Computed values

DFT (PBEsol) gives cubic AlCo (space group Pm-3m, No. 221) (fixed CoSi cell) a mean distance to the nearest neighbour of 2.383 Å and a mean distance from the Al site to its 8 nearest neighbours of 2.383 Å.
DFT (PBE) gives orthorhombic B2Fe2MnPt (space group Cmm2, No. 35) a density of states within about 0.4 eV of the Fermi level of 0.742 states/eV per atom, a spin polarisation near the Fermi level of -5.83 % and a largest spin moment on one atom of 2.139 μB.
DFT (LDA) gives trigonal SSe2Sn3 (space group P-3m1, No. 164) a formation energy of -0.41 eV per atom.
rev-vdW-DF2 gives orthorhombic MoSe8TaTi2 (space group Pmm2, No. 25) (ε_biax = -2.4% in the (010) plane) a density of states within about 0.4 eV of the Fermi level of 0.526 states/eV per atom, an energy relative to the unstrained cell of 14.39 meV/atom and a mean in-plane stress, positive in tension of -4.480 GPa.
vdW-DF-C09 predicts that trigonal MoS8WZr2 (space group P3m1, No. 156) (under 2 GPa) has a calculated band gap of 0.00 eV.
SCAN predicts that orthorhombic NbO4V (space group Cmmm, No. 65) has a net magnetic moment of 0.32 μB per atom.
DFT (LDA) predicts that niccolite (AsNi) (under 10 GPa) has a density of states within about 0.2 eV of the Fermi level of 0.500 states/eV per atom and a mean Fermi velocity of 6.106 10⁵ m/s.
SevenNet-l3i5 (machine-learned potential) predicts that Al4P2AsSb (space group Pmm2) has a volume of 23.7 Å³ per atom.
PBE+D3(BJ) predicts that rhombohedral AgAlClP (space group R3m, No. 160) (remark: without LO-TO splitting) has a highest zone-center phonon frequency of 402 cm⁻¹.
DFT (r2SCAN) predicts that RuAsP (space group Pmn21) has a volume of 15.7 Å³ per atom.
DFT (r2SCAN) predicts that tetragonal O9SnSr3Zr2 (space group P4/mmm, No. 123) has a calculated band gap of 3.68 eV.
DFT (PBE) gives orthorhombic CoFeNiPt (space group Pmmm, No. 47) a formation energy of -0.15 eV per atom.
hybrid DFT (HSE06) predicts that a two-dimensional crystal of S2W (biaxial strain ε∥ = +1%) has a calculated band gap of 2.12 eV.
SevenNet-0 (machine-learned potential) predicts that tetragonal As2BaIrMn (space group I-4m2, No. 119) has a lowest optical phonon at the zone centre (negative if imaginary) of 55.20 cm⁻¹.
DFT (LDA) predicts that B2 RhY (remark: doubtful) has a density of states within about 0.2 eV of the Fermi level of 0.517 states/eV per atom and a mean Fermi velocity of 4.880 10⁵ m/s.
WC gives a two-dimensional crystal of BiBr6V (uniaxial ε = +1% along the shortest lattice translation) a net magnetic moment of 0.25 μB per atom.
DFT (PBE) predicts that monoclinic AlInO3 (space group C2/m, No. 12) (under 6 GPa) has a mean electron effective mass of 0.29 electron masses.
PET-OMat-S (machine-learned potential) predicts that hexagonal MoP has a lowest optical phonon at the zone centre (negative if imaginary) of 371.0 cm⁻¹.
DFT (r2SCAN) gives rhombohedral C3Ge2 (space group R-3m, No. 166) a calculated smallest direct gap of 0.398 eV.
PET-OMAD-S (machine-learned potential) gives orthorhombic GeNbSiTi (space group Pmmm, No. 47) a bulk modulus of 145 GPa.
DFT (PBE) predicts that NbWAl10 (space group P312) (+1% biaxial strain in the (0001) plane) has an energy relative to the unstrained cell of 2.327 meV/atom and a mean in-plane stress, positive in tension of 2.303 GPa.
DFT (PBE) gives a two-dimensional crystal of Se5Sn2Te3Zr2 a formation energy of -0.66 eV per atom.
PET-OMat-S (machine-learned potential) predicts that HfTaCo6Al4 (space group Pmm2) (remark: without LO-TO splitting) has a highest zone-center phonon frequency of 349 cm⁻¹.
DFT (PBEsol) gives Ag3NbS4 (space group P-43m) (remark: without LO-TO splitting) a highest zone-center phonon frequency of 388 cm⁻¹.